Calculated properties

According to PET-OMAD-S (machine-learned potential), orthorhombic Ga2 La1 Mg5 (Immm) has a V/N of 22.7 A^3/atom.
At the WC level, LaYFe2CSi2 (Cm) (-1.2% uniaxial strain along [010]) shows a D(E) averaged from about 0.2 eV below to about 0.2 eV above EF of 0.442 states/eV per atom.
According to LDA, CaMgSb (I4/mmm) has a D(E) averaged from about 0.2 eV below to about 0.2 eV above EF of 0.254 states/eV per atom.
At the r2SCAN level, CaIrIn2 (Cmcm) shows a V/N of 22.5 A^3/atom.